Simulation summary

O diffusion along the symmetric tilt grain boundary of hcp Ru with boundary plane (10-13) and tilt axis [1-210] | RPBE (remark: the same calculation in r2SCAN missed its lab check) | oxygen interstitial migration energy in the [1-210] direction: 0.46 eV | oxygen interstitial migration energy in the [30-3-2] direction: 1.84 eV